First-principles data

PBEsol on HSE06 geometries gives B on Si's site next to interstitial C in diamond cubic Si (space group Fd-3m) (charge 0, spin 1/2, about C2v symmetry, nucleus: Si with 4 Si at 2.34 to 2.36 Å, 4.55 Å from the atom with the most spin, mean of 4 alike) (remark: the isotropic part lacks core polarization) a Si-29 contact hyperfine constant of -2.28 MHz and a silicon-29 dipolar hyperfine coupling constant (A∥ − A_iso)/2 of -1.16 MHz.
ωB97M-V//ωB97X-D3(BJ) gives gaseous Ir(C2H4)2 (name: bis(ethylene)iridium) a contribution of iridium 5d atomic orbitals to the molecular orbital holding the excess electron in the relaxed anion of 82 %, a contribution of iridium 6s atomic orbitals to the molecular orbital holding the excess electron in the relaxed anion of 12 % and an RMS radius of the excess-electron orbital in the relaxed anion of 1.3 angstrom.
ωB97M-V/SMD//B3LYP-D4 gives the transformation of H2O2 plus SiH(OSiH3)3 into Si(OOH)(OSiH3)3 plus H2 under aqueous conditions (in pure water, 1 M undissociated molecules, continuum solvation only) (remark: checked against only a few measurements) a Gibbs free energy of reaction at 25 °C of -60.7 kJ mol⁻¹ and an electronic energy change of the reaction of -62.1 kJ mol⁻¹.
r²SCAN+rVV10 predicts that HfO2:Yb (Pca2₁, 6.25% cation-site substitution, 1.56% of O sites vacant for charge balance) (zero external stress, one special quasi-random Hf30Yb2O63 cell, domain-wall-free switching with interchange of the spacer and polar layers) (remark: another path to the same state is lower; 4f levels left out) has a transition-state cell volume normalized per cation site of 35.50 Å3 and a theoretical band gap Eg (at the transition state) of 4.0 eV.
RPBE//r²SCAN+rVV10 predicts that the reaction InI* + F* + SiI4(g) → InI2* + SiFI3(g) at a top In atom (originally bonded to 6 F) on InF3(01-12) (1.17 nm² surface cell) (remark: not checked against measurements; a state may be metastable) has a reaction energy for uptake of the ligand of -0.24 eV.
transition-state theory on PBEsol predicts that Ir adatom (single) on Ir(111), top layer Ir_3Cr in composition (remark: not checked against measurements; the added element's arrangement is assumed) has a single-path hopping rate in the most favorable direction at 25 °C of 0.037 s⁻¹, a single-path hopping rate in the most favorable direction at 100 °C of 22 s⁻¹, a single-path hopping rate in the most favorable direction at 250 °C of 32000 s⁻¹ and a single-path hopping rate in the most favorable direction at 400 °C of 1.8e+06 s⁻¹.
PBE0-D3(BJ)//ωB97X-D3(BJ) gives the appearance of H⁺ from gaseous PHF under electron impact (co-products: PF + 2 e⁻) (remark: not checked against measurements) a thermochemical threshold at 0 K of 16.64 eV.
r²SCAN with semicore states gives an In atom (bonded to 6 O at 2.12 to 2.35 Å) in amorphous InGaZnO4 (cooled at 270 K/ps) (defect-free, quenched sample 3) (remark: such values missed their lab check, which had only other elements; a learned potential made the glass; the sign means little, as η is near 1) an indium-115 quadrupolar coupling C_Q of 175 MHz.
HISS predicts that one F atom replacing one O atom in amorphous In-Ga-Zn oxide (In:Ga:Zn atomic ratio 5:1:3) (original O-site coordination: 1 Zn + 3 In at 2.10, 2.10, 2.12 and 2.33 Å, respectively) (remark: a learned potential made the glass; not checked against measurements; one site in one model) has a reaction energy for filling the oxygen vacancy with ½F2 (charge state 0 → +1, Fermi level at the CBM, negative if favorable) of -4.32 eV and a reaction energy for filling the oxygen vacancy with ½F2 (charge state +2 → +1, Fermi level at the CBM, negative if favorable) of -4.77 eV.
RPA+rSE@PBEsol//r²SCAN+rVV10 predicts that HNMe2 adsorbed on a free monolayer of MoS2 (coverage 0.72 per nm², intact) (remark: not checked against measurements) has an adsorption energy, negative when adsorption is favourable of -0.44 eV.
RPBE on rescaled rev-vdW-DF2 geometries gives H out-diffusion at the Si-terminated tetragonal MoSi2(112) surface (most weakly bound atom of a 9.7 atoms/nm² H adlayer (8 per cell), the rest remaining adsorbed, from its most stable site at a depth of 2.15–4.3 Å to its most stable subsurface site within 2.15 Å of the surface) (remark: not checked against measurements; a lower minimum on the inner side makes the barrier from there higher) an overall activation barrier Ea (not ZPE-corrected) of 0.21 eV.
r²SCAN predicts that Fd-3m Ge_(1−x)Ga_x with x = 1.56% (6.8×10²⁰ substitutional Ga atoms per cm³) (periodic neutral impurities, r2SCAN lattice of the undoped host, spin-orbit coupling neglected, conduction band minimum taken at the L point) (remark: not checked against measurements) has an energy of the lowest split conduction-band-edge level in the doped crystal relative to the undoped edge of 0.037 eV, a spectral weight of the lowest sublevel of the split CBM of 74 %, a ΔE of the second-lowest split CBM level (doped minus undoped) of 0.174 eV and a spectral weight of the second-lowest level formed by splitting of the conduction band edge Ec of 18 %.
transition-state theory on rev-vdW-DF2//r²SCAN+rVV10 gives the reaction C2H5S2* + H* → ethanedithiol at a full inhibitor layer of 1,2-ethanedithiol (bound by ethanedithiol + NH2* → C2H5S2* + NH3; 3.4 per nm²) on a-Si3N4 slab terminated by NH2 (4.3 nm⁻²) and NH (4.3 nm⁻²) (1.16 nm² supercell) (remark: r2SCAN+rVV10 missed its lab check on layers' densities and losses; a lower path may exist; its edge-sharing tetrahedra may be unusually reactive; one patch of a glass that a learned potential made; the adsorbed product is no minimum; the products lie above the transition state; the reference surface relaxed to a lower form; the slab has a lower form; with estimated vibrations) a log10(r_net / s⁻¹) per site at 150 °C, competing reactions neglected of -20.5, a log10(r_net / s⁻¹) per site at 250 °C, competing reactions neglected of -13.3, a log10(r_net / s⁻¹) per site at 350 °C, competing reactions neglected of -8.4 and a log10(r_net / s⁻¹) per site at 450 °C, competing reactions neglected of -4.9.
transition-state theory on HSE06-D3(BJ)//r²SCAN+rVV10 predicts that bis(cyclopentadienyl)dihydridomolybdenum adsorbed on a full inhibitor layer of acetic acid (bound by AcOH + OH* → C2H3O2* + H2O; 5.4 per nm²) on amorphous Al2O3 surface bearing 7.2 OH groups per nm² (lateral cell area 1.11 nm², under 10 Pa of gas) (remark: not checked against measurements; one patch of a glass that a learned potential made; the reference layer relaxed to a lower form; the slab has a lower form; with estimated vibrations) has a log10 of the equilibrium fractional coverage by the intact molecule at 250 °C, ignoring reactions of -7.7.
RPBE ΔSCF on r²SCAN+rVV10 geometries gives an F atom (in F5W; bonded to W, and to Al of the surface; F-W 2.12 Å, F-surface Al 1.83 Å) of reacted WF6 (split into F5W (on Al and Ni) and F (on Al)) on clean NiAl(110) slab (adsorption density 1.08 nm⁻²) (remark: its lab check passed, but had no case like this; other products may be lower) a F 1s core-level binding energy (CLBE, Fermi-level reference, aligned to one measured peak) of 684.95 eV.
RPBE predicts that a regular Ga-O bond near the interface of amorphous Al2O3 on amorphous In3GaZn2O8 (0.4 Å into the amorphous Al2O3 from interface 1, total charge 0, reaction: Ga-O + HF → Ga-F + H-O) (remark: one path at one site in one model; the end is hardly a minimum; not checked against measurements) has a relative energy of the final state (zero: separated neutral site and HF gas molecule) of 1.14 eV.